Computed values

- model 3 of the SiO$_2$/Si(001) interface, Si dangling bond (backed by three Si, a centre of the Pb family) with added S near the interface, 0.9 Å into the Si from interface 1: HISS (remark: one site in one model; a lower structure may be missing; the passivant also bonds to other atoms; its rebonding leaves an atom further out short of a bond; the same calculation in HSE06 missed its lab check) E(+1/0) − E$_V$, with E$_V$ of Si 0.36 eV
- an O vacancy near the interface of ZrO2/SiO2 on Si(001), 1.7 Å into the amorphous SiO2 from interface 3, the second interface of SiO2 with ZrO2, at a site bonded to 2 Si: r2SCAN (remark: one site in one model; one charge is only metastable; the same calculation in HSE06 missed its lab check) E(+1/0) − E$_V$, with E$_V$ of Si -1.17 eV
- Si vacancy–H complex near the Si$_2$N$_2$O/Si(001) interface, 3.5 Å into the Si from interface 1: r2SCAN (remark: one site in one model; one charge is only metastable; the same calculation in HSE06 missed its lab check) E(-1/-2) − E$_V$, with E$_V$ of Si 0.84 eV
- O-decorated regular Si-Si bond near the Si$_4$O$_5$N$_2$/Si(001) interface, 0.1 Å into the amorphous Si4O5N2 from interface 2: r2SCAN (remark: one site in one model; one charge is only metastable; the defect moves or rebonds away from this site; the same calculation in HSE06 missed its lab check) E(+2/0) − E$_V$, with E$_V$ of Si -0.64 eV, E(+1/0) − E$_V$, with E$_V$ of Si -1.18 eV
- a Si vacancy with added H near the interface of Si3N4 on Si(001), 3.8 Å into the Si from interface 1: HSE06 (remark: one site in one model; a broken-symmetry spin state; this method missed its lab check) E(0/-1) − E$_V$, with E$_V$ of Si 0.84 eV, E(-1/-2) − E$_V$, with E$_V$ of Si 1.09 eV
- H interstitial close to the Si(001)/HfSiO$_4$ interface, 0.2 Å into the amorphous HfSiO4 from interface 1, the upper (001) face of Si against HfSiO4, bonded to 1 Hf + 1 Si at charge +1, bonded to 1 Si at charge -1: r2SCAN (remark: one site in one model; one charge is only metastable; includes a wider rearrangement of the stack; its rebonding leaves an atom further out short of a bond; not converged with the cell's size; the same calculation in HSE06 missed its lab check) E(+1/0) − E$_V$, with E$_V$ of Si 1.66 eV
- O_i near the interfaces of the Hf$_{0.5}$Zr$_{0.5}$O$_2$/SiO$_2$/Si(001) stack, 1.5 Å into the amorphous SiO2 from interface 3, the second interface of SiO2 with Hf0.5Zr0.5O2, bonded to 1 O + 1 Si at charge 0, bonded to 2 Si at charge -2: HSE06 (remark: one site in one model; one charge is only metastable; not converged with the cell's size; this method missed its lab check) E(-1/-2) − E$_V$, with E$_V$ of Si -1.27 eV, E$_C$ − E$_t$ (-1/-2, Si) 2.39 eV, defect level (-1/-2) above E$_V$ of a-Hf$_{0.5}$Zr$_{0.5}$O$_2$ 2.02 eV, CTL (-1/-2) depth below the a-Hf$_{0.5}$Zr$_{0.5}$O$_2$ CBM 3.29 eV, defect level (-1/-2) above E$_V$ of a-SiO$_2$ 2.57 eV, CTL (-1/-2) depth below the a-SiO$_2$ CBM 4.90 eV